DFT results

With r2SCAN+DMFT at 600 K with a fixed double counting, we obtain for D03 Fe₃Al a magnetic-ion contribution to the states at the poorer edge of the DMFT gap (0 if there is no gap or a wide band sets it) of 0.00 % and a mean persistent Fe moment (DMFT) of 1.16 Bohr magnetons.
Calculations on Ba3MgTaNbO9 (P3m1) with HSE06 hybrid DFT yield a calculated smallest valence-to-conduction band separation at the same k-point of 4.73 eV and a calculated fundamental gap including spin–orbit effects of 4.49 eV.
With G₀W₀@r2SCAN, before the exciton, we obtain for Zn4BeS5 (I-4m2) a calculated E_g (G0W0, no excitonic correction) of 4.09 eV.
Calculations on Sc₂Co (I4/mcm) with r2SCAN meta-GGA yield a theoretical density of 4.40 g/cm^3, an energy relative to competing phases of 63 meV/atom and an electronic density of states at the Fermi level N(E_F) of 0.97 per eV per atom.
Calculations on MnCo₃Ge₂ (P3̄m1) with r2SCAN meta-GGA yield a shear modulus of 87 GPa and a modulus of elasticity of 228 GPa.
Calculations on LiTlO₂ (I4₁/amd) with r2SCAN meta-GGA yield a bulk elastic modulus of 86 GPa.
Calculations on Si₃As₄ (I4̄2m) with r2SCAN meta-GGA yield a theoretical density of 4.17 g/cm^3, an energy relative to competing phases of 66 meV/atom and an atomisation energy per atom of 3.69 eV atom⁻¹.
With r2SCAN+rVV10, we obtain for SrCd₂Cl₆ (P3̄1m) a calculated energy gap of 4.54 eV.